DFT results

Compound, Space group, System, Functional, Remark, Result
Ag₂CuZn, #99, -, DFT-PBEsol, -, lowest optical-branch frequency at the BZ center (negative for an imaginary mode) 102.0 cm^-1
CuAl3N2S2, P-4m2, -, DFT-PBEsol, -, lowest optical-branch frequency at the BZ center (negative for an imaginary mode) 84.83 cm^-1
FeCoNi₂, #123, "(001) biaxial strain, ε = +2%", DFT (r2SCAN), -, lowest optical-branch frequency at the BZ center (negative for an imaginary mode) 196.8 cm^-1
SnGeSi, #156, "(0001) biaxial strain, ε = +1%", DFT (r2SCAN), -, lowest optical-branch frequency at the BZ center (negative for an imaginary mode) 48.23 cm^-1
SiSn, R-3m, -, DFT (r2SCAN), "metallic, and in good metals electrons carry most of the heat; the lattice part leaves out scattering by electrons, so may be too high", lowest optical-branch frequency at the BZ center (negative for an imaginary mode) 61.57 cm^-1; lattice contribution to the thermal conductivity normal to the c axis at 300 K 17.19 W/(m·K)
BaAgAuF₆, #5, shear strain of +6.75% between the [001] and [010] directions, SevenNet-l3i5 (machine-learned potential), -, lowest optical-branch frequency at the BZ center (negative for an imaginary mode) 47.24 cm^-1
Rb₃CuI₂, #71, "(001) biaxial strain, ε = +1.5%", DFT (LDA), -, lowest optical-branch frequency at the BZ center (negative for an imaginary mode) 33.70 cm^-1
B4PAsSb2, Pmm2, -, PET-OMat-S (machine-learned potential), -, "lowest optical-branch frequency at the BZ center (negative for an imaginary mode) 109.2 cm^-1; κ_l,avg (300 K) 132.0 W/(m·K); average lattice thermal conductivity of the isotopically pure crystal at 300 K 157.8 W/(m·K)"